{"formula": "amorphous InGaZnO₄ generated with a cooling rate of 270 K/ps", "case": "In atom (bonded to 6 O; 2.46 Å from the defect) at interstitial H (charge +1; as a hydroxyl; nearest metals Ga at 2.3 Å, In at 2.5 Å, Ga at 2.5 Å, Zn at 2.6 Å and Ga at 2.7 Å)", "xc": "r²SCAN", "remark": "such values missed their lab check, which had only other elements; a learned potential made the glass", "¹¹⁵In NQCC (C_Q) [MHz]": -72, "electric-field-gradient (EFG) asymmetry η": 0.26}
{"formula": "bixbyite In2O3", "sg": "Ia-3", "case": "Ti on In's site next to interstitial O, in its lowest form at each charge", "xc": "HSE", "remark": "not checked against measurements", "hydrostatic strain-induced shift in formation energy for charge state q = +1 at ΔV/V = -1.5%, with E_F at the valence band maximum [meV]": -8, "hydrostatic strain-induced shift in formation energy for charge state q = +1 at ΔV/V = +1.5%, with E_F at the valence band maximum [meV]": 8, "formation energy shift for q = +1 at E_F = E_V under -2% in-plane biaxial strain on (001), energetically preferred orientation [meV]": -28, "formation energy shift for q = +1 at E_F = E_V under +2% in-plane biaxial strain on (001), energetically preferred orientation [meV]": 3, "formation enthalpy change of the defect in charge state +1 with uniaxial loading along [110] to -1% strain, preferred orientation, Fermi energy at the valence-band edge [meV]": -15, "formation enthalpy change of the defect in charge state +1 with uniaxial loading along [110] to +1% strain, preferred orientation, Fermi energy at the valence-band edge [meV]": -15}